We ran PBE on the (100) surface of SnSiO4 (Pmn21) (7.4 Å film) and found that its calculated band gap is 0.41 eV. We ran MS2 on a (001) slab of Ge2O6Ti (#5) (5.9 Å film) and found that its calculated band gap is 3.18 eV.